Computed values

Within PBEsol, CrNi6Al (P4/mmm) is found to have a density of 8.355 g/cm³, an average nearest-neighbour interatomic distance of 2.449 angstrom, a lattice parameter a of 3.497 angstrom, a lattice parameter c of 7.007 angstrom and an avg. NN distance at the Al site (12 neighbors) of 2.497 angstrom.
Within r2SCAN, Sb2S3 (R-3c) is found to have a density of 4.015 g/cm³, an average nearest-neighbour interatomic distance of 2.561 angstrom, a lattice parameter a of 7.557 angstrom, a lattice parameter c of 17.04 angstrom and an avg. NN distance at the S site (4 neighbors) of 2.820 angstrom. Experimentally, Sb2S3 (orthorhombic, Pnma) has a density of 4.6 g/cm³.
InMn4NiSe8 (F-43m) was studied in PBEsol, where its density equals 5.980 g/cm³, its average nearest-neighbour interatomic distance equals 2.453 angstrom, its lattice parameter a equals 10.44 angstrom and its avg. NN distance at the Mn site (6 neighbors) equals 2.519 angstrom.
Within PBEsol, NdMgPO (R-3m) is found to have a density of 4.898 g/cm³, an average nearest-neighbour interatomic distance of 2.383 angstrom, a lattice parameter a of 4.047 angstrom, a lattice parameter c of 30.90 angstrom and an avg. NN distance at the Mg site (4 neighbors) of 2.527 angstrom.
Within r2SCAN, Rh6PdCu (C2) is found to have a density of 11.99 g/cm³, an average nearest-neighbour interatomic distance of 2.651 angstrom, a lattice parameter a of 8.477 angstrom, a lattice constant b of 11.38 angstrom, a lattice parameter c of 7.582 angstrom and a conventional unit-cell parameter β of 116.6 deg.
Ge4SSe2Te (I-4m2) was studied in r2SCAN, where its density equals 5.549 g/cm³, its average nearest-neighbour interatomic distance equals 2.757 angstrom, its lattice parameter a equals 5.674 angstrom, its lattice parameter c equals 11.30 angstrom and its avg. NN distance at the Ge site (6 neighbors) equals 2.834 angstrom.
Within r2SCAN, Sr2HfZrSb4 (P2/m) is found to have a density of 6.388 g/cm³, an average nearest-neighbour interatomic distance of 3.038 angstrom, a lattice parameter a of 7.447 angstrom, a lattice constant b of 4.297 angstrom, a lattice parameter c of 7.966 angstrom and a conventional unit-cell parameter β of 108.1 deg.
Mg4Au3Sb (I4/mmm) was studied in PBEsol, where its density equals 8.971 g/cm³, its average nearest-neighbour interatomic distance equals 2.833 angstrom, its lattice parameter a equals 4.801 angstrom, its lattice parameter c equals 13.01 angstrom and its avg. NN distance at the Mg site (14 neighbors) equals 3.092 angstrom.
Within r2SCAN, ZrTiMoPd (P4mm) is found to have a density of 8.280 g/cm³, an average nearest-neighbour interatomic distance of 2.774 angstrom, a lattice parameter a of 3.265 angstrom, a lattice parameter c of 6.423 angstrom and an avg. NN distance at the Zr site (14 neighbors) of 3.025 angstrom.
Within r2SCAN, Sr3GeS (Pm-3m) is found to have a density of 3.489 g/cm³, an average nearest-neighbour interatomic distance of 3.028 angstrom, a lattice parameter a of 5.593 angstrom and an avg. NN distance at the Ge site (12 neighbors) of 3.955 angstrom.
NbMoC2 (P-6) was studied in r2SCAN, where its density equals 8.080 g/cm³, its average nearest-neighbour interatomic distance equals 2.211 angstrom, its lattice parameter a equals 5.161 angstrom and its lattice parameter c equals 5.690 angstrom.
Within r2SCAN, Ba3Lu2S6 (I4/mmm) is found to have a density of 4.899 g/cm³, an average nearest-neighbour interatomic distance of 2.700 angstrom, a lattice parameter a of 5.081 angstrom, a lattice parameter c of 25.06 angstrom and an average distance from the S site to the atoms in its nearest-neighbour shell of 2.571 angstrom.
Within r2SCAN, molybdenum monocarbide (P6_3/mmc) is found to have a density of 7.480 g/cm³, an average nearest-neighbour interatomic distance of 2.065 angstrom, a lattice parameter a of 3.577 angstrom, a lattice parameter c of 4.326 angstrom and a shortest Mo–X distance (X any atom) of 2.065 angstrom. When MoC (phase not stated) is measured, the density is 9159 kg/m³.
Within PBEsol, CoSe (Fm-3m) is found to have a density of 8.056 g/cm³, an average nearest-neighbour interatomic distance of 2.422 angstrom, a lattice parameter a of 4.845 angstrom and an avg. NN distance at the Co site (6 neighbors) of 2.422 angstrom. Experimentally, CoSe (NiAs type, P63/mmc) has a density of 7.65 g/cm³.
Mg2RuFeO6 (R3) (R3 order with 77% unlike pairs) was studied in r2SCAN (remark: doubtful), where its density equals 4.900 g/cm³, its average nearest-neighbour interatomic distance equals 1.962 angstrom, its lattice parameter a equals 5.085 angstrom and its lattice parameter c equals 27.38 angstrom.
Within rev-vdW-DF2, arsenic (P4_2/mnm) is found to have a density of 5.981 g/cm³. Experimentally, As (metallic (trigonal), R-3m) has a density of 5.75 g/cm³.
Within r2SCAN+D3(BJ), C10H10AuN2Te8 (P-1) is found to have a density of 4.127 g/cm³, an average nearest-neighbour interatomic distance of 1.458 angstrom, a lattice parameter a of 8.161 angstrom, a lattice constant b of 8.791 angstrom, a lattice parameter c of 17.17 angstrom and an average distance from the Te site to the atoms in its nearest-neighbour shell of 2.102 angstrom.
Zr6Pb2O (P-3m1) was studied in PBEsol, where its density equals 9.078 g/cm³, its average nearest-neighbour interatomic distance equals 2.446 angstrom, its lattice parameter a equals 6.345 angstrom, its lattice parameter c equals 5.130 angstrom and its average distance from the Zr site to the atoms in its nearest-neighbour shell equals 2.248 angstrom.
Within r2SCAN, yttrium disilicide (Cmcm) is found to have a density of 3.973 g/cm³, an average nearest-neighbour interatomic distance of 2.643 angstrom, a lattice parameter a of 3.819 angstrom, a lattice constant b of 16.84 angstrom, a lattice parameter c of 3.771 angstrom and an avg. NN distance at the Si site (12 neighbors) of 3.163 angstrom. As measured, YSi2 (orthorhombic, distorted ThSi2 type, Imma) has a density of 4.5 g/cm³.
Within r2SCAN, Co3NiS6 (R-3) is found to have a density of 4.822 g/cm³, an average nearest-neighbour interatomic distance of 2.238 angstrom, a lattice parameter a of 5.757 angstrom, a lattice parameter c of 15.40 angstrom and an avg. NN distance at the Co site (6 neighbors) of 2.252 angstrom.
Within HSE06+D3, Freon 13 (Cmc2_1) is found to have a density of 2.054 g/cm³ and an average nearest-neighbour interatomic distance of 1.414 angstrom.
As3Al2N3P2 (Cm) was studied in r2SCAN, where its density equals 3.741 g/cm³, its average nearest-neighbour interatomic distance equals 1.979 angstrom, its lattice parameter a equals 20.53 angstrom, its lattice constant b equals 3.282 angstrom, its lattice parameter c equals 5.065 angstrom and its conventional unit-cell parameter β equals 95.42 deg.
La3Pt3Bi4 (I-43d) (-1% biaxial strain in the (001) plane) was studied in r2SCAN, where its density equals 11.50 g/cm³, its average nearest-neighbour interatomic distance equals 2.926 angstrom, its smallest first-neighbour distance of bismuth equals 2.845 angstrom, its largest Bi–ligand distance in the first coordination shell equals 2.866 angstrom and its ε_⊥ (normal to the (001) plane) equals 1.219 %.
Within PBEsol, Cd2ZnSb2 (P3m1) is found to have a density of 7.109 g/cm³, an average nearest-neighbour interatomic distance of 2.860 angstrom, a lattice parameter a of 4.374 angstrom, a lattice parameter c of 7.524 angstrom and an average distance from the Cd site to the atoms in its nearest-neighbour shell of 2.971 angstrom.